Task: estimate the r2SCAN + spin-orbit coupling result for LaNiRhSi2 (space group I-4m2).
Answer: orbital moments (spins along c, La) 0.008 μB, orbital moments (spins along c, Rh) 0.035 μB, orbital moments (spins along c, Si) -0.001 μB, orbital moments (spins along a, La) 0.003 μB and orbital moments (spins along a, Ni) 0.019 μB

Q: What does r2SCAN + spin-orbit coupling give for Cs₂CuVCl₆ (space group P-3m1, #164)?
A: The orbital moments (spins along c, Cu) is 0.009 μB.

Task: estimate the r2SCAN + spin-orbit coupling result for Y2RhPt9 (space group P4/mmm).
Answer: orbital moments (spins along c, Rh) 0.029 μB and orbital moments (spins along a, Rh) 0.105 μB

Task: estimate the r2SCAN + spin-orbit coupling result for Nb₅Cr₄Mn (space group P4/mmm, #123).
Answer: orbital moments (spins along a, Mn) 0.009 μB

Task: estimate the r2SCAN + spin-orbit coupling result for Fe₄Pd₅Pt₂ (space group C2/m, #12).
Answer: orbital moments (spins along b, Pt) 0.111 μB and orbital moments (spins along [1 0 −0.58], Pt) 0.109 μB

Task: estimate the r2SCAN + spin-orbit coupling result for Mn2ZrTe4 (space group C2/m).
Answer: orbital moments (spins along [0.09 0 1], Mn) 0.040 μB and orbital moments (spins along b, Mn) 0.032 μB

Task: estimate the r2SCAN + spin-orbit coupling result for Fe₂MoAl (space group Fm-3m, #225).
Answer: orbital moments (spins along c, Fe) 0.056 μB

Q: What does r2SCAN + spin-orbit coupling give for MnNi₅ (space group Cmmm, #65)?
A: The orbital moments (spins along c, Mn) is 0.015 μB and the orbital moments (spins along b, Mn) is 0.014 μB.

Task: estimate the r2SCAN + spin-orbit coupling result for CrCoRu (space group P2₁/m, #11).
Answer: orbital moments (spins along [104], Cr) -0.006 μB, orbital moments (spins along [104], Ru) 0.035 μB and orbital moments (spins along b, Ru) 0.033 μB

Task: estimate the r2SCAN + spin-orbit coupling result for ordered Zr₀.₅Ti₀.₅Mn (space group P4/mmm, #123).
Answer: orbital moments (spins along c, Zr) -0.031 μB, orbital moments (spins along c, Mn) 0.003 μB, orbital moments (spins along a, Zr) -0.022 μB, orbital moments (spins along a, Ti) -0.016 μB and orbital moments (spins along a, Mn) 0.001 μB

Task: estimate the r2SCAN + spin-orbit coupling result for ZrMnNi (space group Imma, #74).
Answer: orbital moments (spins along b, Zr) -0.025 μB, orbital moments (spins along b, Mn) 0.012 μB, orbital moments (spins along a, Zr) -0.021 μB, orbital moments (spins along a, Mn) 0.009 μB and orbital moments (spins along a, Ni) 0.033 μB

Q: What does r2SCAN + spin-orbit coupling give for ScMnCoSi₂ (space group I-4m2, #119)?
A: The orbital moments (spins along c, Mn) is 0.019 μB, the orbital moments (spins along c, Co) is 0.019 μB and the orbital moments (spins along a, Mn) is 0.021 μB.

Q: What does r2SCAN + spin-orbit coupling give for Ti₃Mn₃SiAs₂ (space group P-62m, #189)?
A: The orbital moments (spins along c, Ti) is -0.014 μB, the orbital moments (spins along c, Mn) is 0.017 μB, the orbital moments (spins along c, Si) is 0.000 μB, the orbital moments (spins along a, Mn) is 0.017 μB and the orbital moments (spins along a, Si) is -0.002 μB.

Q: What does r2SCAN + spin-orbit coupling give for TiMnSb (space group Pnma, #62)?
A: The orbital moments (spins along a, Mn) is 0.033 μB, the orbital moments (spins along b, Ti) is -0.017 μB and the orbital moments (spins along b, Mn) is 0.030 μB.

Task: estimate the r2SCAN + spin-orbit coupling result for Ni₁₅RhGe₄ (space group P4/mmm, #123).
Answer: orbital moments (spins along c, Rh) 0.069 μB and orbital moments (spins along a, Rh) 0.091 μB

Task: estimate the r2SCAN + spin-orbit coupling result for CrH₂F₂ (space group C2/m, #12).
Answer: orbital moments (spins along [1 0 0.92], Cr) -0.010 μB

Q: What does r2SCAN + spin-orbit coupling give for perovskite CaTcO₃?
A: The orbital moments (spins along c, Tc) is -0.038 μB and the orbital moments (spins along b, Tc) is -0.038 μB.

Q: What does r2SCAN + spin-orbit coupling give for MnC₁₂N₄H₈Se₂Cl₂ (space group P-1, #2)?
A: The orbital moments (spins along [−0.70 0.22 1], Mn) is 0.004 μB and the orbital moments (spins along [−0.13 1 −0.30], Mn) is 0.003 μB.

Q: What does r2SCAN + spin-orbit coupling give for Ti₄VCo₅ (space group P4/mmm, #123)?
A: The orbital moments (spins along c, V) is 0.005 μB.

Q: What does r2SCAN + spin-orbit coupling give for CuCrRhSe₄ (space group Imma, #74)?
A: The orbital moments (spins along c, Cr) is -0.002 μB, the orbital moments (spins along a, Cu) is 0.006 μB, the orbital moments (spins along a, Cr) is -0.008 μB and the orbital moments (spins along a, Rh) is 0.010 μB.

Task: estimate the r2SCAN + spin-orbit coupling result for Nb₄Mo₃Mn (space group P4/mmm, #123).
Answer: orbital moments (spins along c, Mn) 0.008 μB and orbital moments (spins along a, Mn) 0.011 μB

Q: What does r2SCAN + spin-orbit coupling give for LaMnRuC₂ (space group I-4m2, #119)?
A: The orbital moments (spins along c, La) is -0.009 μB, the orbital moments (spins along c, Mn) is 0.027 μB, the orbital moments (spins along a, La) is -0.008 μB and the orbital moments (spins along a, Mn) is 0.028 μB.

Q: What does r2SCAN + spin-orbit coupling give for MnRh2As (space group Immm)?
A: The orbital moments (spins along a, Mn) is 0.023 μB, the orbital moments (spins along a, Rh) is 0.002 μB, the orbital moments (spins along c, Mn) is 0.028 μB and the orbital moments (spins along c, Rh) is 0.007 μB.

Task: estimate the r2SCAN + spin-orbit coupling result for Fe2TiO5 (space group Cmcm).
Answer: orbital moments (spins along c, Fe) 0.016 μB and orbital moments (spins along [−0.86 1 0], Fe) 0.016 μB